1. monoclinic Hf<sub>2</sub>ZrSnS<sub>8</sub> in C2/m, isolated sheet, thickness of 2 layers: r²SCAN+D3(BJ) cleavage energy 0.33 J/m²
2. cubic TiVCoAl in F-43m: HSE (remark: doubtful) largest spin moment on one atom 2.690 μB
3. Fe6CoPt2Ni in P4mm, (110) surface, 3.8 Å film: HSEsol magnetic moment 2.28 μB per atom
4. monoclinic Y<sub>2</sub>Ga<sub>2</sub>S in C2/m: r²SCAN density of states within about 0.4 eV of the Fermi level 0.220 states/eV per atom
5. tetragonal CaRu<sub>2</sub>As<sub>2</sub>(1 0 0) surface in I4/mmm, d<sub>slab</sub> = 8.3 Å: PET-OMat-S (machine-learned potential) surface energy 1.35 J/m²
6. RuIr2Co in P4/mmm, (110) surface, 7.5 Å film: DFT-LDA work function 5.55 eV
7. Ba3Sr2In4 in P-3m1, (10-11) surface, 4.6 Å film: GGA-PBEsol work function 2.66 eV
8. monoclinic Ca<sub>3</sub>Co<sub>4</sub>Ga<sub>2</sub>(1 1 0) surface in C2/m, d<sub>slab</sub> = 7.6 Å: GGA-PBEsol magnetic moment 0.31 μB per atom
9. tetragonal W<sub>5</sub>Mo<sub>4</sub>(1 1 0) surface in I4/mmm, d<sub>slab</sub> = 13.3 Å: GGA-PBEsol work function 4.72 eV
10. tetragonal SnGe<sub>4</sub>C(1 0 0) surface in I-4m2, H-passivated thin film, t = 3.8 Å: GGA-PBEsol surface energy relative to the bulk and H2 molecules -0.037 J/m²
11. hexagonal Zn<sub>3</sub>S<sub>2</sub>Se in P6<sub>3</sub>mc, Cd substituting for Zn (CdZn) (next to 3 S and 1 Se), 1-in-24 replacement: r²SCAN lattice constant a 3.885 Å, lattice constant c 19.14 Å, mean distance from the doped site to its 4 nearest neighbours 2.529 Å, change in volume per atom 1.110 %
12. monoclinic Au<sub>3</sub>Sb<sub>2</sub> in P2<sub>1</sub>/c, neutral Sb-on-Au antisite defect (SbAu) (4-fold site), calculated in a cell of 30 atoms: GGA-PBEsol density of states within about 0.4 eV of the Fermi level 0.369 states/eV per atom
13. Cd4Te3Se in P-43m: GGA-PBEsol theoretical band gap 0.53 eV
14. hexagonal Sc<sub>3</sub>NiAl<sub>5</sub>(10-10) surface in P-62m, d<sub>slab</sub> = 5.8 Å: GGA-PBEsol surface energy 1.65 J/m²
15. monoclinic ordered TiSi<sub>0.5</sub>Ge<sub>1.5</sub> in C2: vdW-DF2 (remark: doubtful: it includes the strain energy of another functional's geometry) energy of mixing from TiSi2 and TiGe2 in the Fddd structure 23.96 meV/atom
16. monoclinic ordered In<sub>0.5</sub>Ga<sub>0.5</sub>Se in C2/m, isolated sheet, 1 ML: HSE06+D3 ionization energy 6.27 eV
17. orthorhombic InAl<sub>2</sub>NP<sub>2</sub> in Imm2: GGA-PBEsol formation energy -0.52 eV per atom
18. Ta2VO6 in P42/mnm, Lu substituting for Ta, 1 in 8: r²SCAN (remark: not the ground state) substitution energy -2.07 eV
19. monoclinic Mg<sub>2</sub>Cr<sub>2</sub>O<sub>7</sub>(1 1 0) surface in C2/m, d<sub>slab</sub> = 14.8 Å: HSE largest spin moment on one atom 1.896 μB
20. tetragonal SrNi<sub>2</sub>Si<sub>2</sub> in I4/mmm, neutral missing Ni atom (VNi), calculated in a cell of 25 atoms: r²SCAN density of states within about 0.4 eV of the Fermi level 0.532 states/eV per atom
21. stishovite (silicon dioxide) in P4<sub>2</sub>/mnm, vanadium substituting for Si, 1-in-16 replacement: r²SCAN net spin moment of the cell 1 μB, largest spin moment on one atom 0.866 μB
22. orthorhombic La<sub>2</sub>VRh<sub>3</sub>As<sub>4</sub> in C222, Si substituting for As (Si<sub>As</sub>) (site 2 of 3), 1-in-12 replacement: r²SCAN density of states within about 0.4 eV of the Fermi level 0.468 states/eV per atom, spin polarisation near the Fermi level 9.16 %, net spin moment of the cell 6.873 μB, largest spin moment on one atom 2.227 μB
23. monoclinic CuPd<sub>7</sub>Ag<sub>10</sub> in Cm, middle one of the dopant pairs: HSE density of states within about 0.4 eV of the Fermi level 0.225 states/eV per atom
24. tetragonal VCo<sub>8</sub> in I4/mmm: MACE-MPA-0 (machine-learned potential) shear modulus (Hill average) 105.6 GPa, Young's modulus (Hill average) 271.9 GPa, elastic constant C11 382.8 GPa, elastic constant C12 92.79 GPa, elastic constant C13 166.7 GPa, elastic constant C33 303.7 GPa
25. Y8C4Bi in C2/m: optB88-vdW density of states within about 0.4 eV of the Fermi level 0.746 states/eV per atom
26. tetragonal Ru<sub>2</sub>ZnO<sub>6</sub>(1 0 0) surface in P4<sub>2</sub>/mnm, d<sub>slab</sub> = 9.1 Å: GGA-PBEsol surface energy 1.15 J/m²
27. trigonal Hf<sub>3</sub>Sn<sub>2</sub>S<sub>2</sub>Se<sub>8</sub> in P-3m1, neutral missing Se atom (VSe) (site 3 of 4), 45-atom cell, chemical potentials of the pure elements: rVV10 (remark: doubtful) formation energy 3.37 eV
28. trigonal MgCd<sub>2</sub>S<sub>3</sub> in P-3m1: PET-MAD-S 1.6+D3(BJ) (machine-learned potential) volume 19.0 Å³ per atom
29. trigonal HfSeTe in P-3m1, isolated sheet, thickness of 3 layers: vdW-DF2 density of states within about 0.2 eV of the Fermi level 0.139 states/eV per atom
30. trigonal Ta<sub>4</sub>MoSi<sub>3</sub>C<sub>8</sub> in P3m1, N substituting for C (NC) (site 4 of 8), 1-in-24 replacement: PET-OMat-S (machine-learned potential) substitution energy -1.44 eV
31. Y2Ga2Se in R-3m, (11-20) surface, 8.2 Å film: r²SCAN-L work function 3.64 eV
32. CsAuH3 in I4/mmm: GGA-PBEsol bulk modulus 16 GPa